DFT results

the loss of one H atom from adsorbed CHCCHCHCHCC to the Rh(100) surface, leaving CCCHCHCHCC* and H* was studied in harmonic transition-state theory on optB88-vdW//rev-vdW-DF2 (remark: the same calculation in rev-vdW-DF2 missed its lab check on barriers), where its log10 of the forward rate coefficient in s⁻¹ at 200 °C equals 4.0, its log10 of the forward rate coefficient in s⁻¹ at 300 °C equals 5.7, its log10 of the forward rate coefficient in s⁻¹ at 400 °C equals 6.8 and its 300 °C reverse rate constant per site at unit coverages, log10(k/s⁻¹) equals 7.2. H2O* dissociation to OH* + H* on Cl/Ru(0001) with 6.9 Cl atoms/nm² (1.02 nm² cell) was studied in harmonic transition-state theory on optB88-vdW//rev-vdW-DF2 (remark: the same calculation in rev-vdW-DF2 missed its lab check on clean surfaces' barriers), where its log10 of the forward rate coefficient in s⁻¹ at 200 °C equals 0.6, its log10 of the forward rate coefficient in s⁻¹ at 300 °C equals 2.9, its log10 of the forward rate coefficient in s⁻¹ at 400 °C equals 4.5, its 300 °C reverse rate constant per site at unit coverages, log10(k/s⁻¹) equals 7.9 and its common logarithm of the reaction probability per surface collision from the gas phase at 300 °C, layer blocking not included equals -7.6.